harmonic transition-state theory on RPBE//rev-vdW-DF2 gives the reaction Al(iPr-amd)Cl2* → AlCl2* + iPr-amd* on Al/Co-terminated CoAl(110) (iPr-amd: N,N'-diisopropylacetamidinate) a log10 kb (s⁻¹ per site, unit coverages) at 300 °C of 11.5 and a log₁₀ of the surface reaction probability per collision from the gas phase at 300 °C of -17.2.
harmonic transition-state theory on rev-vdW-DF2 gives the reaction HCl* + O* → OH* + Cl* on Mo(321) (remark: this method missed its lab check on barriers; no saddle was found on the path) a log10 kb (s⁻¹ per site, unit coverages) at 300 °C of -3.0.
harmonic transition-state theory on optB88-vdW//rev-vdW-DF2 gives Al(CH3)3_ads → Al(CH3)2_ads + CH3_ads on CuAl2(001) (θ phase, Al termination, 21.9 preadsorbed Cu/nm²) (1.46 nm² surface supercell) (remark: the same calculation in rev-vdW-DF2 missed its lab check on clean surfaces' barriers; the surface itself rearranges; the layer rearranges into a lower form than its reference; an adsorbed state may be short-lived; the layer has a lower arrangement that the search missed; the barrier may be too high, as the path starts above the reactants' lowest state; counts from the reactant's rearranged layer; the top may be too high, as its layer is in a higher form than the reactant's; the layer is metastable; the products may have a lower form, or attract) a log10 kb (s⁻¹ per site, unit coverages) at 300 °C of 13.1.
harmonic transition-state theory on optB88-vdW//rev-vdW-DF2 predicts that the reaction Zn(C2H5)Cl* → ZnCl* + C2H5* on Ru(0001) (remark: the same calculation in rev-vdW-DF2 missed its lab check on barriers; only an estimate, as no saddle converged; a reactant or product has no intact minimum) has a log10 kb (s⁻¹ per site, unit coverages) at 300 °C of -3.3.
harmonic transition-state theory on RPBE//rev-vdW-DF2 predicts that the reaction Pt(PF3)4* → Pt(PF3)3* + PF3* on Si-terminated PtSi(011) (axes b < a < c) (remark: DFT didn't follow the whole path) has a log10 kb (s⁻¹ per site, unit coverages) at 300 °C of 3.5 and a log₁₀ of the surface reaction probability per collision from the gas phase at 300 °C of -17.6.
harmonic transition-state theory on optB88-vdW//rev-vdW-DF2 predicts that dissociation of adsorbed SiICH3 into SiCH3* and I* on Si-terminated t-MoSi2(112) (tetragonal) (remark: the same calculation in rev-vdW-DF2 missed its lab check on barriers; the surface itself rearranges; the saddle is mainly another motion than the bond's breaking) has a log10 kb (s⁻¹ per site, unit coverages) at 300 °C of 8.9.
harmonic transition-state theory on RPBE//rev-vdW-DF2 gives the fragmentation of adsorbed SiH2Cl2 into adsorbed SiHCl2 and one hydrogen adatom on the Si-terminated (111) face of C54 TiSi2 precovered with chlorine at an areal density of 10.3 atoms/nm² (1.36 nm² surface supercell) (remark: the surface itself rearranges; the layer rearranges into a higher form than its reference, and a lower one may exist; an adsorbed state may be short-lived; the layer rearranges into a lower form than its reference; the layer has a lower arrangement that the search missed; counts from the reactant's rearranged layer; the top may be too high, as its layer is in a higher form than the reactant's; may include a further rebuilding of the surface) a log10 kb (s⁻¹ per site, unit coverages) at 300 °C of -0.4.
harmonic transition-state theory on rev-vdW-DF2 predicts that *Ru(PF3)3 → *Ru(PF3)2 + *PF3 on the Al-terminated (100) facet of RuAl (remark: this method missed its lab check on barriers; an adsorbate has partly split; the barrier may be too low, as DFT didn't follow the whole path) has a log10 kb (s⁻¹ per site, unit coverages) at 300 °C of 0.2.
harmonic transition-state theory on RPBE//rev-vdW-DF2 gives the reaction SiH2(CH3)2* → SiH2CH3* + CH3* on Cu(111) (remark: only an estimate, as no saddle converged) a log10 kb (s⁻¹ per site, unit coverages) at 300 °C of 8.8 and a log₁₀ of the surface reaction probability per collision from the gas phase at 300 °C of -16.7.
harmonic transition-state theory on rev-vdW-DF2 predicts that SiCl3I* -> SiCl2I* + Cl* on δ-Ni2Si(100) with Ni termination, in the b < a < c setting (remark: this method missed its lab check on barriers; a bond is so stretched that an adsorbate may be little more than its pieces; the saddle is mainly another motion than the bond's breaking) has a log10 kb (s⁻¹ per site, unit coverages) at 300 °C of -3.4.
harmonic transition-state theory on r2SCAN+rVV10//rev-vdW-DF2 gives Al(CH3)Br2* → AlBr2* + CH3* on W(110) (remark: the same calculation in rev-vdW-DF2 missed its lab check on barriers; a bond is so stretched that an adsorbate may be little more than its pieces; only an estimate, as no saddle converged; a reactant or product has no intact minimum) a log10 kb (s⁻¹ per site, unit coverages) at 300 °C of -10.4.
harmonic transition-state theory on rev-vdW-DF2 predicts that SiH4* + Cl* → SiH3* + HCl* over Rh(111) at an Cl precoverage of 4.0 per nm² (1.01 nm² surface supercell) (remark: this method missed its lab check on clean surfaces' barriers; an adsorbed state may be short-lived; the saddle has no imaginary mode on a rigid slab; a lower path, on which other bonds change too, may exist; DFT didn't follow the whole path) has a log10 kb (s⁻¹ per site, unit coverages) at 300 °C of 3.8.
harmonic transition-state theory on RPBE//rev-vdW-DF2 gives the reaction Si3H8* → SiH3SiH2SiH2* + H* on Si-terminated tetragonal WSi2(112) a log10 kb (s⁻¹ per site, unit coverages) at 300 °C of -1.3 and a log₁₀ of the surface reaction probability per collision from the gas phase at 300 °C of -10.7.
harmonic transition-state theory on rev-vdW-DF2 predicts that the decomposition of adsorbed MoO2(HBr)N to adsorbed MoO2N and HBr over the Mo/N-terminated (001) surface of β-Mo2N (remark: this method missed its lab check on barriers; only an estimate, as no saddle converged; a reactant or product has no intact minimum) has a log10 kb (s⁻¹ per site, unit coverages) at 300 °C of 10.9.
harmonic transition-state theory on r2SCAN+rVV10//rev-vdW-DF2 predicts that the Al(C2H5)2* + TiF4* ⟶ Al(C2H5)2F* + TiF3* step at the Al-terminated γ-TiAl (110) slab (remark: the same calculation in rev-vdW-DF2 missed its lab check on barriers; the energy of spin polarization is rev-vdW-DF2's; the slab's lower magnetic state isn't used; a reactant or product has no intact minimum) has a log10 kb (s⁻¹ per site, unit coverages) at 300 °C of 12.2.
harmonic transition-state theory on RPBE//rev-vdW-DF2 predicts that *Al(CH3)3Br → *Al(CH3)2Br + *CH3 on the Al-terminated (110) facet of Al3Ti (remark: an adsorbate has partly split; only an estimate, as no saddle converged; further bonds break past the saddle) has a log10 kb (s⁻¹ per site, unit coverages) at 300 °C of 8.4.
harmonic transition-state theory on r2SCAN+rVV10//rev-vdW-DF2 predicts that H2O_ads + I_ads → HI_ads + OH_ads over MnP-type RhSi(011) with Si termination (cell axes b < a < c) (remark: the same calculation in rev-vdW-DF2 missed its lab check on barriers; the saddle is mainly another motion than the bond's breaking) has a log10 kb (s⁻¹ per site, unit coverages) at 300 °C of 11.0.
harmonic transition-state theory on rev-vdW-DF2 predicts that the reaction Al(CH3CH(CH2)CH3)I* → AlI* + CH3CH(CH2)CH3* on Al-terminated Al3Ta(110) (remark: this method missed its lab check on barriers; the surface itself rearranges) has a log10 kb (s⁻¹ per site, unit coverages) at 300 °C of 11.7.
harmonic transition-state theory on RPBE//rev-vdW-DF2 predicts that the decomposition of chemisorbed or physisorbed CH3CH2CH3 to surface-bound CH3CH2CH2 and H on Ni/Si-terminated NiSi(111) has a log10 kb (s⁻¹ per site, unit coverages) at 300 °C of -4.1 and a log₁₀ of the surface reaction probability per collision from the gas phase at 300 °C of -15.2.